Calculated properties

TaMo2Pt (P42/mmc) by PBEsol => lowest optical phonon at the zone centre (negative if imaginary) 38.87 cm⁻¹
niningerite (magnesium sulphide), at a pressure of 15 GPa by PBEsol => hole mass (harmonic mean over directions) 0.483 m_e, shear modulus (Hill average) 78.79 GPa, Young's modulus (Hill average) 198.2 GPa, elastic constant C11 285.6 GPa, elastic constant C12 61.97 GPa